Compound & Symmetry & Case & Method & Cell volume per atom [Å³/atom] \\
\hline
Fe$_{3}$CoNi$_{8}$ & Cmmm, #65 & biaxially strained by +1% in the (001) plane & MEAM (force field) & 11.4 \\